DFT results

[HSE06 ΔSCF on r2SCAN+rVV10 geometries] surface-hydroxylated m-ZrO2(-111) (4.5 OH_br/nm²), O atom (bonded to H and C; donating an H bond to O) of intact adsorbed EtCOOH, coverage 0.75 per nm² (remark: its lab check passed, but had no case like this; at best metastable, as a reacted form is lower; a bond of the surface opens): O 1s core ionization energy (relative to the vacuum level of the surface with no adsorbate, calibrated using one experimental peak) = 537.48 eV, O 1s CLS relative to the substrate component = 2.84 eV
[rev-vdW-DF2] SiH4(ads) → SiH3(ads) + H(ads) on Mo3Si(110) (Si termination, O precoverage 17.7 nm⁻²), 1.35 nm² cell (remark: this method missed its lab check on clean surfaces' barriers; the layer has a lower arrangement that the search missed; the surface itself rearranges; the layer rearranges into a lower form than its reference; may include a further rebuilding of the surface; a reactant or product has no intact minimum): apparent activation barrier, referenced to the gas-phase reactant = 1.48 eV, transition-state destabilization relative to the clean surface, both energies referenced to the gas (positive = less stable) = 2.68 eV
[r2SCAN] amorphous In-Ga-Zn oxide (In:Ga:Zn = 1:1:2), Ga atom (bonded to 5 O; to 4 O without the defect; 3.14 Å from the defect) at an O vacancy with one H 3.1 Å away (charge -1; as H on metal; the missing O was bonded to 2 Ga and 1 Zn; the metals nearest to the vacant site are In at 1.8 Å, Zn at 2.1 Å, Ga at 2.7 Å, In at 3.0 Å and Ga at 3.1 Å) (remark: not checked against measurements; a learned potential made the glass; it may ionize in a larger cell; metals trap two of the electrons, and in HSE06 such forms are almost never as stable as charge +1; without the cell's charged background, about 0.2 eV higher per unit of positive charge; with the core hole its sign may differ): initial-state Ga 1s core-level binding energy shift relative to the Ga average in the defect-free film = -0.32 eV, Ga 1s BE shift (initial state only, same atom, defective minus pristine) = -0.61 eV
[harmonic transition-state theory on RPBE//rev-vdW-DF2] elementary step CO2* → CO* + O* on the CO-precovered (11.2 per nm²) Al-terminated RuAl(100) surface, 1.07 nm² cell (remark: an adsorbed state may be short-lived; the layer rearranges into a higher form than its reference, and a lower one may exist): log10 of the rate constant of the forward reaction in s⁻¹ at 200 °C = -13.1, log10 of the rate constant of the forward reaction in s⁻¹ at 300 °C = -8.9, log10 of the rate constant of the forward reaction in s⁻¹ at 400 °C = -6.0
[ωB97M(2) with measured sublimation enthalpies] reaction Ir(hfac)(CO)2(g) + 5/2 H2(g) → Ir(s) + 2 CF3CHO(g) + 2 CO(g) + CH4(g), hfac: hexafluoroacetylacetonate (remark: the same calculation in ωB97M-V missed its lab check): ΔHr at 298 K = 0.95 eV
[HSE06 on r2SCAN geometries] amorphous mixed oxide of indium, gallium and zinc in the atomic proportions 1:2:1, In atom (bonded to 5 O; 3.77 Å from the defect) at an O vacancy with one H 3.9 Å away (charge -1; as H on metal; the missing O was bonded to 1 In, 2 Ga and 1 Zn; the metals nearest to the vacant site are Ga at 1.8 Å, In at 2.0 Å, In at 2.2 Å, Zn at 2.5 Å and In at 3.2 Å) (remark: such values missed their lab check, which had only other elements; a learned potential made the glass; the structure isn't a minimum in HSE06; metals trap two of the electrons, and in HSE06 such forms are almost never as stable as charge +1): C_Q (e²qQ/h) of ¹¹⁵In = -268 MHz
[TASK on r2SCAN geometries] Br-doped ZnTe (F-43m, 2.8×10²⁰ cm⁻³, 1.56% of Te sites substituted), periodic array of neutral dopants, at the undoped r2SCAN+rVV10 lattice, no spin-orbit coupling (remark: the same calculation in HSE06 missed its lab check; the sampled k-points may miss some valleys): upward shift of the absorption onset energy (pristine host, same electron density, uniform neutralising background) = 0.426 eV, m*e,opt of the undoped host at matched carrier density with jellium compensation = 0.250 mₑ, unscreened Drude plasma energy with the dopants replaced by jellium at the same free-electron density = 1.24 eV
[HSE06] a Si dangling bond (backed by two Si and one O) near the interface of HfO2 on Si(001), 0.4 Å into the Si from interface 1, the upper (001) face of Si against HfO2, total charge -1, reaction: Si-H → H in one of that atom's back bonds (remark: one path at one site in one model; a carrier stays in the bands, so the reacting atoms have another charge; this method missed its lab check): barrier for the forward reaction = 1.96 eV, reverse energy barrier = 0.07 eV, reaction energy ΔEr (EFS − EIS) = 1.88 eV
[HSE06] o-hafnium dioxide (Pca2_1), Sr_Hf–Sr_Hf complex, charge 0, spin 1, about C1 symmetry, nucleus: Sr with 8 O at 2.31 to 3.09 Å, part of the defect, 3.35 Å from the atom with the most spin (remark: the electron may be partly the host's own): ⁸⁷Sr quadrupole coupling e²Qq/h = -56.8 MHz, asymmetry of the EFG tensor = 0.80, Voronoi spin population of the atom = 0.000 electrons
[RPBE//rev-vdW-DF2] CH3CH(CH3)OH adsorbed on Ru(0001) precovered with 2.5 acac per nm², 1.59 nm² cell, acac: acetylacetonate (remark: the same calculation in rev-vdW-DF2 missed its lab check on clean surfaces; the clean surface's cell may differ in width): change in adsorption energy relative to the clean surface (positive = weaker binding) = 0.23 eV
[rev-vdW-DF2//r2SCAN+rVV10] DMA on the clean GaP(110) surface, coverage 0.80 per nm², intact (remark: the same calculation in r2SCAN+rVV10 missed its lab check): adsorption energy (negative if bound) = -1.43 eV
[HISS] one F atom replacing one O atom in a-Ga2O3, at an O site originally bonded to Ga at 1.82 Å, Ga at 1.91 Å, Ga at 1.95 Å (remark: a learned potential made the glass; not checked against measurements; one site in one model): Fermi level, counted upwards from the conduction band minimum, at which the ion takes two electrons and parts into a neutral O vacancy and a distant ion (charge +1) = -0.20 eV
[r2SCAN] amorphous mixed oxide of indium, gallium and zinc in the atomic proportions 2:3:1, O atom (bonded to 2 In, 1 Ga and 1 Zn; to 2 In and 1 Ga without the defect; 3.08 Å from the defect) at interstitial H (charge -1; as a hydroxyl; nearest metals Ga at 2.4 Å, Ga at 2.5 Å, In at 2.6 Å, Ga at 2.7 Å and In at 2.9 Å) (remark: such values missed their lab check; a learned potential made the glass; it may ionize in a larger cell; metals trap two of the electrons, and in HSE06 such forms are almost never as stable as charge +1): ¹⁷O quadrupole coupling C_Q (eQV_zz/h) = 3.94 MHz, asymmetry ηQ of the quadrupole coupling tensor = 0.11
[r2SCAN] cubic tantalum(IV) carbide, Pd_Ta (remark: not checked against measurements): diagonal component of the isotropic elastic dipole tensor, P11 = P22 = P33 (positive for lattice expansion) = 3.3 eV
[r2SCAN] alpha-aluminum trifluoride (R-3c), K_i (remark: a lower state may be missing): unpaired-spin count for q = +1 = 0.0, unpaired-spin count for q = 0 = 1
[PBEsol] β-Si3N4(0001) with 6.0 NH2 and 6.0 NH per nm², band of the antisymmetric C-H stretch of CH3 bonded to C (12 modes per cell) at the reacting site after the step N-H* + Mo(NtBu)2(NMe2)2 → N-Mo(NtBu)2(NMe2)* + HNMe2, 1.5 nm² cell (remark: not checked against measurements; the product may have lower forms; rough, from few k-points): IR band intensity per simulation cell (sum over both field directions parallel to the surface) = 180 km/mol
[HSE06 on r2SCAN geometries] amorphous oxide of Ga and Zn in the atomic ratio 1:5, O atom (bonded to 4 Zn; 3.09 Å from the defect) at interstitial H (charge +1; as a hydroxyl; nearest metals Zn at 2.4 Å, Zn at 2.5 Å, Zn at 2.5 Å, Zn at 2.6 Å and Zn at 2.6 Å) (remark: such values missed their lab check; a learned potential made the glass): ¹⁷O quadrupole coupling C_Q (eQV_zz/h) = 1.05 MHz
[r2SCAN-D4/SMD//B3LYP-D4 with no outer waters and a literature proton hydration energy] acid dissociation [Co(SO4)(H2O)5]⁺ ⇌ [Co(SO4)(OH)(H2O)4] + H⁺ in water, ligand, in any protonation state: sulfate (remark: the same calculation in ωB97M-V/SMD missed its lab check; the method's mean absolute error on like measurements is 4.0 log units): −log₁₀ Ka (T = 25 °C) = -1.3
[r2SCAN+rVV10//rev-vdW-DF2] the reaction Si2Cl6* → SiCl2SiCl3* + Cl* on Si-terminated NbSi2(10-12) precovered with 13.7 Si per nm², 1.53 nm² cell (remark: the same calculation in rev-vdW-DF2 missed its lab check on clean surfaces' barriers; the layer has a lower arrangement that the search missed; it binds differently on the clean surface): transition-state destabilization relative to the clean surface, both energies referenced to the gas (positive = less stable) = -0.16 eV
[rev-vdW-DF2] one sulfur atom incorporated on the zirconium sublattice of ZrSi2 at 1.1 Å below the silicon-terminated (021) face, axes c < a < b, S relaxes off the site (remark: this method missed its lab check on pure metals; metastable, as the impurity lies lower away from the site): ΔE for host + H2S(g) → host with S replacing one Zr + H2(g) + Zr(s) = 2.35 eV, segregation energy ΔE_seg referenced to a like site 4.6 Å beneath the surface (negative values favour this site) = -1.50 eV
[r2SCAN+rVV10//rev-vdW-DF2] SiH2Cl2(a) → SiHCl2(a) + H(a) on Si-terminated t-WSi2(112) predosed to a coverage of 14.5 O atoms/nm², 1.24 nm² cell (remark: not checked against measurements; the surface itself rearranges; it may split as it lands; the layer rearranges into a higher form than its reference, and a lower one may exist; an adsorbed state may be short-lived; the layer rearranges into a lower form than its reference; the layer has a lower arrangement that the search missed; may include a further rebuilding of the surface): reaction energy with each species adsorbed separately = 0.55 eV
[PBEsol ΔSCF on r2SCAN+rVV10 geometries] clean Mo(110), surface Mo atom (bonded to H and 10 Mo, and to C of the adsorbate; level with the adsorbate-free surface's top heavy atom) beside intact adsorbed HCHO, coverage 0.89 per nm²: Mo 3d5/2 binding energy (referenced to the Fermi level, calibrated to one measured line) = 227.72 eV, Mo 3d5/2 CLS relative to the substrate component = -0.17 eV
[RPBE//rev-vdW-DF2] reaction Pt(CH3)2(CO)2* → Pt(CH3)2(CO)* + CO* on Si-terminated PtSi(011) (axes b < a < c) precovered with 3.8 N(CH3)2 per nm², 1.58 nm² cell: apparent activation barrier, referenced to the gas-phase reactant = 1.97 eV, transition-state destabilization relative to the clean surface, both energies referenced to the gas (positive = less stable) = 1.55 eV
[r2SCAN] InAs (F-43m) with Zr on 3.12% of the In sites (5.6×10²⁰ cm⁻³), periodic array of neutral dopants, at the undoped r2SCAN+rVV10 lattice, site symmetry 222, no spin-orbit coupling (remark: not checked against measurements; another form is close in energy, and other methods may prefer it; dopant states pin the Fermi level, so the carrier count is an estimate): projection of the CBM state onto Zr = 0.4 %, CBM spin splitting (minority − majority) = 0.010 eV